DFT results

Compound  System  Method  Remark  Result
low-density non-crystalline InGaZnO₄ (mass density 5.24 g/cm³)  O atom (bonded to 1 In, 1 Ga and 1 Zn at 1.85 to 2.11 Å), defect-free, quenched sample 2  r2SCAN with semicore states  such values missed their lab check; a learned potential made the glass  quadrupole coupling C_Q of ¹⁷O 6.47 MHz
a-InZnO (In:Zn = 1:3)  O atom (bonded to 1 In and 3 Zn; 2.49 Å from the defect) at interstitial H (charge -1; as H on metal; nearest metals Zn at 1.6 Å, Zn at 1.8 Å, Zn at 1.8 Å, Zn at 2.5 Å and Zn at 3.3 Å)  DFT (r2SCAN)  such values missed their lab check; a learned potential made the glass; usually not the lowest form at this charge  quadrupole coupling C_Q of ¹⁷O -3.29 MHz; field-gradient asymmetry η 0.59
amorphous In-Ga-Zn oxide (In:Ga:Zn = 1:1:4)  O atom (bonded to 2 In, 1 Ga and 1 Zn; 2.95 Å from the defect) at an O vacancy (charge 0; the missing O was bonded to 1 In and 3 Zn; nearest metals Zn at 1.5 Å, Zn at 1.7 Å, Zn at 1.8 Å, In at 2.3 Å and Zn at 3.3 Å)  HSE06 on r2SCAN geometries  such values missed their lab check; a learned potential made the glass  quadrupole coupling C_Q of ¹⁷O 2.16 MHz
amorphous oxide with a metal composition of In:Ga:Zn = 1:1:2  O atom (bonded to 4 Zn; 3.57 Å from the defect) at an O vacancy holding one H (charge -1; as H on metal; the missing O was bonded to 2 In and 2 Zn; nearest metals In at 1.7 Å, Zn at 1.9 Å, Zn at 2.0 Å, Zn at 2.6 Å and Zn at 3.3 Å)  DFT (r2SCAN)  such values missed their lab check; a learned potential made the glass; it may ionize in a larger cell; metals trap two of the electrons, and in HSE06 such forms are almost never as stable as charge +1; includes a lasting rearrangement of the glass  quadrupole coupling C_Q of ¹⁷O 3.59 MHz; field-gradient asymmetry η 0.39
amorphous Ga2O3  O atom (bonded to 3 Ga; 2.89 Å from the defect) at interstitial H (charge -1; as a hydroxyl; nearest metals Ga at 2.5 Å, Ga at 2.5 Å, Ga at 2.8 Å, Ga at 3.0 Å and Ga at 3.0 Å)  DFT (r2SCAN)  such values missed their lab check; a learned potential made the glass; metals trap two of the electrons, and in HSE06 such forms are almost never as stable as charge +1; includes a lasting rearrangement of the glass; the sign means little, as η is near 1  quadrupole coupling C_Q of ¹⁷O 5.03 MHz; field-gradient asymmetry η 0.90
amorphous In-Ga oxide (In:Ga = 3:1)  O atom (bonded to 2 In and 1 Ga; 3.70 Å from the defect) at interstitial H (charge +1; as a hydroxyl; nearest metals Ga at 2.3 Å, In at 2.6 Å, In at 2.8 Å, In at 3.0 Å and In at 3.0 Å)  LAK on r2SCAN geometries  such values missed their lab check; a learned potential made the glass  quadrupole coupling C_Q of ¹⁷O 4.13 MHz
amorphous oxide with a metal composition of In:Ga:Zn = 4:1:1  O atom (bonded to 4 In; 2.65 Å from the defect) at an O vacancy holding one H (charge -1; as H on metal; the missing O was bonded to 4 In; nearest metals Ga at 1.7 Å, In at 1.7 Å, In at 1.8 Å, In at 3.2 Å and Zn at 3.6 Å)  DFT (r2SCAN)  such values missed their lab check; a learned potential made the glass; it may ionize in a larger cell; metals trap two of the electrons, and in HSE06 such forms are almost never as stable as charge +1  quadrupole coupling C_Q of ¹⁷O -1.66 MHz; field-gradient asymmetry η 0.38